DFT results

formula, symmetry, system, functional, remark, result, measured
InCu4Sn, F-43m, lattice fixed to that of AgCu4Sn, WC, -, electronic density of states near the Fermi level (within about 0.2 eV) 0.230 states/eV per atom, -
LaInAl3, I4mm, -, LDA, -, electronic density of states near the Fermi level (within about 0.2 eV) 0.478 states/eV per atom, -
BaMg2Ge2, I4/mmm, on the lattice of BaMg2Au2, HSE06, -, electronic density of states near the Fermi level (within about 0.2 eV) 0.487 states/eV per atom, -
Au3GeBi2, I4/mmm, -, r2SCAN+SOC, -, electronic density of states near the Fermi level (within about 0.2 eV) 0.444 states/eV per atom, -
Cd5Ag, P-6m2, on the lattice of Au5Ag, PBEsol, doubtful, electronic density of states near the Fermi level (within about 0.2 eV) 0.237 states/eV per atom, -
Ga4PSb3, P3m1, -, PBEsol, -, electronic density of states near the Fermi level (within about 0.2 eV) 0.055 states/eV per atom, -
RhPt2Pd, P4/mmm, -, PBEsol, -, electronic density of states near the Fermi level (within about 0.2 eV) 1.946 states/eV per atom; mean Fermi speed 2.841 10⁵ m/s; Voigt–Reuss–Hill shear modulus 88.08 GPa; E_VRH 238.0 GPa; second-order elastic constant C11 389.3 GPa; second-order elastic constant C12 191.2 GPa, -
NiZnGaAl, F-43m, -, r2SCAN+rVV10, -, electronic density of states near the Fermi level (within about 0.2 eV) 0.420 states/eV per atom; mean Fermi speed 6.900 10⁵ m/s, -
Sc2TeS, R3m, +2% isotropic strain within the (11-20) plane, PBEsol, "doubtful: the average over energy may be far from the value at the Fermi level itself, and can even change the other way", electronic density of states near the Fermi level (within about 0.2 eV) 0.218 states/eV per atom, -
Nb5Hf, C2/m, -1.5% uniaxial strain along [100], r2SCAN, -, electronic density of states near the Fermi level (within about 0.2 eV) 1.385 states/eV per atom, -
RuCoNiAl3, P4mm, -2% biaxial strain in the (001) plane, PBEsol, -, electronic density of states near the Fermi level (within about 0.2 eV) 0.403 states/eV per atom; ħω_p (directional average) 4.120 eV; ωp (basal plane) 4.392 eV; ρ × λ (directional average) 15.24 10⁻¹⁶ Ω m²; ρ0λ within the basal plane 13.01 10⁻¹⁶ Ω m²; ρλ figure of merit for c-axis transport 23.25 10⁻¹⁶ Ω m², -
gold, -, -, LDA, -, electronic density of states near the Fermi level (within about 0.2 eV) 0.292 states/eV per atom; mean Fermi speed 13.19 10⁵ m/s; ħω_p (directional average) 8.796 eV; ρ × λ (directional average) 8.496 10⁻¹⁶ Ω m², "plasma energy = 9 eV (approximate, Drude plasma energy)"